Task: estimate the SCAN+rVV10 result for C8H7Cl4N2O2 in P21/m, No. 11 (pressure: 4.5 GPa).
Answer: density of electronic states g(E) within roughly 0.4 eV on either side of the Fermi level 0.034 states/eV per atom

Task: estimate the HISS result for Mn1 Ni2 in P-3m1, No. 164 (remark: not the ground state).
Answer: density of electronic states g(E) within roughly 0.2 eV on either side of the Fermi level 0.305 states/eV per atom, spin polarization around the Fermi energy -39.55 % and largest on-site spin moment 4.032 μ_B

Q: What does r²SCAN give for Mo1 S8 Sn2 Zr1 in C2/m, No. 12 (ε_[100] = -2.4%, uniaxial)?
A: The density of electronic states g(E) within roughly 0.4 eV on either side of the Fermi level is 0.424 states/eV per atom, the strain energy per atom is 3.425 meV/atom and the tension-positive uniaxial stress is -1.826 GPa.

Q: What does r²SCAN give for Ge4 Se1 Te3 in Cm, No. 8 ((001) in-plane biaxial strain of -1.2%)?
A: The strain energy per atom is 1.513 meV/atom and the average in-plane stress (tensile positive) is -0.678 GPa.

Task: estimate the GGA-PBEsol result for Al3 Co1 Ni1 Ru1 in P3m1, No. 156.
Answer: density of electronic states g(E) within roughly 0.4 eV on either side of the Fermi level 0.438 states/eV per atom

Task: estimate the r²SCAN result for Ag2 Ba1 Se4 Sn1 in P-42c, No. 112 (remark: doubtful: the cell's symmetry or starting geometry may have kept it from a lower structure).
Answer: density of electronic states g(E) within roughly 0.4 eV on either side of the Fermi level 0.340 states/eV per atom and relative energy E_rel (reference: I-42m ordering) 146.1 meV/atom

Q: What does SG4 give for SrLa2SnO6 in R-3 (remark: without LO-TO splitting)?
A: The highest Γ-point phonon frequency is 602 cm^-1.

Q: What does PET-OMat-S (machine-learned potential) give for Co1 La4 Pd1 Sn8 in Cm, No. 8?
A: The formation energy from the elements is -0.68 eV/atom.

Task: estimate the PET-OMAD-S (machine-learned potential) result for CdZn5Te6 in P3m1.
Answer: mean atomic volume 29.0 Å³/atom

Task: estimate the r²SCAN result for C4 Cs1 Cu2 K1 in P4/mmm, No. 123 ((001) in-plane biaxial strain of +0.5%).
Answer: strain energy per atom 0.101 meV/atom and average in-plane stress (tensile positive) 0.202 GPa

Task: estimate the GGA-PBEsol result for Co6 Ni1 Ru1 in P4/mmm, No. 123.
Answer: transverse acoustic velocity v_T in polycrystalline form 3.692 km s⁻¹ and θ_D from the mean sound velocity 555.3 K

Task: estimate the PET-OMat-S (machine-learned potential) result for As3 B4 In1 N2 in R3m, No. 160.
Answer: elastic stiffness c11 161.8 GPa, elastic stiffness c12 117.7 GPa, elastic stiffness c13 -0.67 GPa, elastic stiffness c33 -4.65 GPa and elastic stiffness c44 2.42 GPa